Computed values

According to DFT-r2SCAN, HfZrC in R3m, #160 has a phonon-limited in-plane resistivity ρab at 300 K of 25.39 μΩ cm, a c-axis resistivity due to electron-phonon scattering at 300 K of 47.26 μΩ cm, an EPC constant λ of 0.543 and an electron mean free path at 300 K of 5.309 nm.